DFT results

- orthorhombic Al2 As3 Ga1 (Imm2, #44), (010)-oriented surface, 18.3 Å film: SCAN (remark: doubtful: it includes the strain energy of another functional's geometry) surface energy σ 0.90 J/m2